monoclinic CsRb2LaF6(010) surface (No. 12) (14.0 Å film) was studied in r2SCAN meta-GGA, where its valence band maximum below the vacuum level equals 7.14 eV.

trigonal TlCrVI6(11-20) surface (No. 149) (10.6 Å film) was studied in DFT (PBEsol), where its valence band maximum below the vacuum level equals 5.05 eV.

Within r2SCAN+D3(BJ), a sheet of ErSeI (Pmmn) (2 layers) (remark: not the ground state) is found to have a valence band maximum below the vacuum level of 6.47 eV.

A nanosheet of ordered NiSe0.5S1.5 was studied in HISS, where its valence band maximum below the vacuum level equals 6.12 eV.

tetragonal Sr2OPo(001) surface (No. 129) (9.5 Å film) was studied in r2SCAN meta-GGA, where its valence band maximum below the vacuum level equals 4.47 eV.

orthorhombic BaMgH4(110) surface (No. 63) (11.8 Å film) was studied in HSE06 hybrid DFT, where its valence band maximum below the vacuum level equals 3.82 eV.

Within HSE12s, the (001) surface of TlMnCl3 (Pnma) (7.2 Å film) is found to have a valence band maximum below the vacuum level of 7.15 eV.

Within PBEsol+D3(BJ), a slab model of the (010) surface of La2OS2 (about 8 Å thick (on the ordered crystal's own axes)) is found to have a valence band maximum below the vacuum level of 4.78 eV.

Within HSE06 hybrid DFT, tetragonal BaCuAs(100) surface (No. 109) (4.4 Å film) is found to have a valence band maximum below the vacuum level of 1.82 eV.

A nanosheet of monoclinic TiS2I2 (No. 12) (2 layers) was studied in rVV10, where its valence band maximum below the vacuum level equals 5.88 eV.

trigonal MgZn2O3(11-20) surface (No. 164) (7.5 Å film) was studied in optB88-vdW, where its valence band maximum below the vacuum level equals 4.85 eV.

A neutral Se vacancy (site 1 of 4) in a sheet of Mo3S2Se4 (27-atom cell) was studied in EV93 (remark: doubtful), where its valence band maximum below the vacuum level equals 4.97 eV.

A nanosheet of orthorhombic Sn2InSbSe5 (No. 36) (2 layers) was studied in HSE12s, where its valence band maximum below the vacuum level equals 4.91 eV.

The (110) surface of Cd2OTe (I-42d) (6.1 Å film) was studied in DFT-LDA, where its valence band maximum below the vacuum level equals 5.44 eV.

Within DFT (PBEsol), tetragonal KLi2SbSe4(100) surface (No. 121) (3.5 Å film) is found to have a valence band maximum below the vacuum level of 5.79 eV.

Within optB86b-vdW, hexagonal SrZnSi(11-20) surface (No. 194) (8.5 Å film) is found to have a valence band maximum below the vacuum level of 3.67 eV.

orthorhombic Be2CdSe3(010) surface (No. 43) (17.4 Å film) was studied in HSEsol, where its valence band maximum below the vacuum level equals 6.26 eV.

A nanosheet of orthorhombic ordered TlOCl0.5Br0.5 (No. 25) (3 layers) was studied in rVV10 (remark: doubtful), where its valence band maximum below the vacuum level equals 7.67 eV.

Within r2SCAN+SOC, a nanosheet of GeS (remark: doubtful) is found to have a valence band maximum below the vacuum level of 6.72 eV.

Within rVV10, a nanosheet of orthorhombic SnTeS4 (No. 31) (3 layers) is found to have a valence band maximum below the vacuum level of 6.16 eV.

Within r2SCAN meta-GGA, rhombohedral K4HgP2(11-20) surface (No. 166) (11.2 Å film) is found to have a valence band maximum below the vacuum level of 2.71 eV.

Within DFT (PBEsol), the (110) surface of Ba2HgAsBi (Cmc21) (9.2 Å film) is found to have a valence band maximum below the vacuum level of 2.66 eV.

Within r2SCAN+rVV10, tetragonal Rb2MgCl2I2(100) surface (No. 139) (10.2 Å film) is found to have a valence band maximum below the vacuum level of 5.67 eV.

Within PBEsol+D3(BJ), tetragonal Cs2AgCl7(010) surface (No. 139) (7.6 Å film) is found to have a valence band maximum below the vacuum level of 6.72 eV.